DFT results

r2SCAN+U and HSE06 predicts that monoclinic Fe2MoO4 [C2/m] has a static dielectric constant κ of 11.9.